Simulation summary

* Pd7AuGe [Imm2, orthorhombic]: DFT (r2SCAN) net magnetic moment 0.00 μB/atom
* CsGaSBr2 [C2/m, monoclinic]: hybrid DFT (HSE06) net magnetic moment 0.00 μB/atom